{"compound": "reaction Rh(MeCp)(chd)* → Rh(cyclo[C(CH2)CHCHCHCH])(chd)* + H* on Rh(111) precovered with 5.7 NH per nm²", "system": "1.57 nm² cell, chd: 1,3-cyclohexadiene", "method": "harmonic transition-state theory on r²SCAN+rVV10//rev-vdW-DF2", "remark": "the same calculation in rev-vdW-DF2 missed its lab check on clean surfaces' barriers; the barrier may be far too high, as the path may not begin at the reactant's lowest pose; the slab's lower magnetic state isn't used; may be too fast, as any rise to the separated fragments isn't counted", "log10 k_fwd (s⁻¹) at 200 °C": 5.3, "log10 k_fwd (s⁻¹) at 300 °C": 6.6, "log10 k_fwd (s⁻¹) at 400 °C": 7.5}
{"compound": "the reaction CH2CH(CH2)O* + O* → CH2CH(CH)O* + OH* on Ir(100)", "method": "harmonic transition-state theory on rev-vdW-DF2", "remark": "this method missed its lab check on barriers", "log10 of the forward rate constant in s⁻¹ at 200 °C, per site at unit coverages": 4.1, "log10 of the forward rate constant in s⁻¹ at 300 °C, per site at unit coverages": 5.6, "log10 of the forward rate constant in s⁻¹ at 400 °C, per site at unit coverages": 6.7, "base-10 logarithm of the per-site reverse rate constant in s⁻¹ at 300 °C and unit coverages": 4.9}
{"compound": "the aqueous cleavage of the Si-Si bond of Si(SiH3)(OH)2-SiH3 (a cluster model of silicon) by water", "system": "4 further explicit waters, in pure water, direct path with no adduct", "method": "PBE0-D3(BJ)/SMD//B3LYP-D4", "remark": "this method missed its lab check; in ωB97M-V/SMD it lies below a neighboring minimum, so is no barrier from that side", "relative free energy of the second transition structure (H transfer) at 25 °C, with the sum of the isolated reactants set to zero [kJ/mol]": 62.9}
{"compound": "amorphous hydrogenated silicon-rich nitride (SiN:H) with 13 atomic percent hydrogen (simulation cell Si52N56H16)", "system": "one NH3 molecule, guest stationary in the most stable position of one cell, its centre 2.3 Å from the nearest atom of the empty glass, nearest guest–host pair H–H at 1.85 Å", "method": "r²SCAN+rVV10", "remark": "the glass is a bond-switching model; for the intact gas, which may also react with the glass", "net molecular charge (Bader) [e]": -0.04, "length of the molecule's longest bond [Å]": 1.028, "greatest distance moved by any atom of the glass [Å]": 0.26, "strain energy of the glass network [eV]": 0.84}